DFT results

compound & space group & case & functional & remark & result \\
\hline
clean aluminum (111) surface & - & ordered monolayer of the thiol C10H5F17S (R-SH → RS* + ½ H2, R = 1H,1H,2H,2H-perfluorodecyl), 3.63 molecules per nm², 1 per cell & r2SCAN+rVV10 on rev-vdW-DF2 geometries & not checked against measurements; a thicker slab binds a little more weakly & reaction energy per molecule (from the uncoated surface and the gas, negative if favourable) -1.97 eV \\
cluster of 2 Sn atoms on adsorbate-free Ge(100) in the p(2×2) buckled-dimer reconstruction & - & lowest flat-lying form & r2SCAN+rVV10 & - & shortest Sn-Sn distance within the cluster 3.02 Å; shortest distance to a surface Ge atom 2.71 Å; net Bader charge on the cluster 0.51 e; net Hirshfeld spin moment on the cluster 0.0 μB; adhesion energy against the free cluster frozen in this shape (positive if bound) 4.72 eV \\
MgAl2O4 spinel & Fd-3m & interstitial Au & r2SCAN with HSE06 band edges & a lower state may be missing; a charge may not be stable; the carriers may be the host's own & highest stable charge 5 e \\
Si & - & bismuth-carbon pair ($\mathrm{Bi_{Si}}$–$\mathrm{C_{i}}$), net spin 0 μB at charge +1 and 1 μB at charge 0, in a metastable form at charge 0 & HISS & such values missed their lab check & vertical emission energy if radiative (electron capture at charge +1) 0.43 eV; vertical photoionization energy (electron release from charge 0) 0.71 eV; vertical emission energy if radiative (hole capture at charge 0) 0.71 eV; vertical photoionization energy (hole release from charge +1) 0.99 eV \\
R3m phase of InGaZnO$_4$ with silicon impurities occupying 4% of the zinc lattice sites (4.9×10²⁰ per cm³) & - & crystal with Ga and Zn in separate layers, periodic array of neutral dopants, at the undoped r2SCAN lattice, site symmetry m, no spin-orbit coupling & TASK on r2SCAN geometries & not checked against measurements & shift of the valence band edge on doping (aligned at the host's cores) -0.021 eV; spectral weight kept by the valence band edge 82 %; share of the valence band edge on Si 0.0 %; shift of the conduction band edge on doping (aligned at the host's cores) -0.079 eV; spectral weight kept by the conduction band edge 99 %; share of the conduction band edge on Si 0.2 % \\
4H-SiC & P6$_3$mc & arsenic-hydrogen pair ($\mathrm{As_{Si}}$–$\mathrm{H_{i}}$), on the quasi-cubic site of Si, net spin 1 μB at charge +1 and 0 μB at charge 0, in a metastable form at charge 0 & DFT-r2SCAN & one charge is never the lowest (negative U); such values missed their lab check & relaxation energy (charge +1, from the geometry of charge 0) 0.58 eV; Huang Rhys factor (charge +1, from the geometry of charge 0) 11; effective phonon energy (charge +1, along the +1/0 configuration coordinate) 47 meV; relaxation energy (charge 0, from the geometry of charge +1) 0.58 eV; Huang Rhys factor (charge 0, from the geometry of charge +1) 11; effective phonon energy (charge 0, along the +1/0 configuration coordinate) 49 meV \\
zinc-blende ZnS & F-43m & S on Zn's site, charge +2, Cs symmetry, further mode above the host's phonon bands: the 6th highest of 7 calculated, largest on an S with 4 Zn as neighbours & DFT-r2SCAN & the structure may be metastable in r2SCAN; the ground state's spin is unsure; the defect has a further local mode, which wasn't calculated & harmonic wavenumber 366 cm-1 \\
the gas-phase oxidative addition Cu(acac) + SiH2Cl2 → Cu(SiH2Cl)(acac)Cl & - & acac: acetylacetonate & ωB97M-V//ωB97X-D3(BJ) & this method missed its lab check on transition metals' reaction enthalpies; a species has a lower, rearranged form; a species is a high-lying triplet, not what would really form & reaction enthalpy at 298 K 148.5 kJ/mol; Gibbs energy of reaction at 100 °C and 1 bar 198.6 kJ/mol; Gibbs energy of reaction at 200 °C and 1 bar 213.8 kJ/mol; Gibbs energy of reaction at 300 °C and 1 bar 229.0 kJ/mol; Gibbs energy of reaction at 400 °C and 1 bar 244.4 kJ/mol \\
bare monoclinic HfO2(-111) & - & S atom (bonded to H and C, and to Hf of the surface; donating an H bond to O) of intact adsorbed BuSH, coverage 0.76 per nm² & r2SCAN on r2SCAN+rVV10 geometries & - & Bader charge of S (ground state) -0.17 e; Bader charge of S (with the core hole, counting its charge) -0.15 e; adsorbate's gain of Bader electrons with the core hole (which overstates the charge transfer) 0.23 \\
organosilicate glass (SiCOH) with one methyl group to each Si (modelled as Si22C22O33H66) & - & reaction Si-O + H2S → Si-SH + H-O of one molecule with one Si-O bond, lowest found in a search over such bonds & r2SCAN on r2SCAN+rVV10 geometries & the same calculation in r2SCAN+rVV10 missed its lab check on reaction energies; the glass is a bond-switching model & reaction energy (from the free gas and the empty glass, negative if favourable) 0.30 eV \\
gallium arsenide (GaAs) & - & fluorine at the arsenic position (FAs), charge +2, F relaxed off the site & PBEsol (partly with r2SCAN force constants) + T-matrix & not checked against measurements; the defect's scattering is probably a little low; a charged defect's resonance can depend on the cell's size & lowest resonant phonon-scattering frequency (sharp or broad, from the scattering phase shifts) 3.1 THz \\
amorphous SiO$_2$ with a surface OH density of 4.1 nm⁻² & - & N atom (in a molecule with no bond to the surface; bonded to 2 C and Zr; one of 3 alike) of intact adsorbed ZrCp(NMe2)3, coverage 0.69 per nm² & HSE06 ΔSCF on r2SCAN+rVV10 geometries & not checked against measurements; one small patch, and a learned potential made the glass; the surface is metastable, as it has a lower form; at best metastable, as a reacted form is lower & core-level N 1s binding-energy shift (relative to N bonded to 2 C and Zr in gaseous ZrCp(NMe2)3, a mean over 3 such atoms) 0.65 eV \\